{"formula": "reaction cymene* → cyclo[C(C(CH3)2)CHCHC(CH3)CHCH]* + H* on Ru(0001)", "case": "cymene: p-cymene", "xc": "harmonic transition-state theory on RPBE//rev-vdW-DF2", "log10 of the forward rate constant in s⁻¹ (200 °C)": 11.1, "log10 of the forward rate constant in s⁻¹ (300 °C)": 11.4, "log10 of the forward rate constant in s⁻¹ (400 °C)": 11.7, "log10 of the backward rate constant in s⁻¹ (300 °C, per site at unit coverages)": 7.5, "log10 of the reaction probability per collision from the gas (300 °C)": -6.7}
{"formula": "reaction Mo(CH2CHCH2)(Cp)* → Mo(Cp)* + CH2CHCH2* on Mo(111)", "xc": "harmonic transition-state theory on r2SCAN+rVV10//rev-vdW-DF2", "remark": "the same calculation in rev-vdW-DF2 missed its lab check on barriers; the barrier may be too low, as DFT didn't follow the whole path", "log10 of the forward rate constant in s⁻¹ (200 °C)": 10.8, "log10 of the forward rate constant in s⁻¹ (300 °C)": 11.1, "log10 of the forward rate constant in s⁻¹ (400 °C)": 11.4, "log10 of the backward rate constant in s⁻¹ (300 °C, per site at unit coverages)": 5.6}